| formula | symmetry | theory | result |
|---|---|---|---|
| chalcopyrite GaInP₂ | - | HSE06 hybrid DFT | volume 22.9 Å^3/atom |
| TiCu₃CsSe₄ | P2₁/m | r²SCAN+rVV10 | calculated density 5.28 g/cm3; decomposition energy (negative if stable) -10 meV atom⁻¹; cohesive energy per atom 4.08 eV atom⁻¹ |
| Al₃AgAs₂Se₂ | P4̄m2 | an optimally tuned hybrid (PBE-based, with a spin-orbit correction) | min. direct gap minus Eg (optimally tuned hybrid DFT) 0.00 eV |
| La₂Sr₂O₅ | Cmcm | TASK | calculated min. direct gap minus Eg (TASK mGGA) 0.10 eV |
| ZnCu₂SiTe₂S₂ | Fmm2 | HSE06 hybrid DFT | calculated minimum direct energy gap 1.01 eV; calculated density 5.00 g/cm3; decomposition energy (negative if stable) 70 meV atom⁻¹ |
| GaHf₃N | Cmcm | r2SCAN meta-GGA | formation energy -1.13 eV atom⁻¹ |
| InZnAu₅ | Cmcm | r2SCAN meta-GGA | shear elastic modulus 25 GPa; Young's modulus E 71 GPa |
| LaInO | P4/nmm | HSE06 hybrid DFT | formation energy -2.18 eV atom⁻¹ |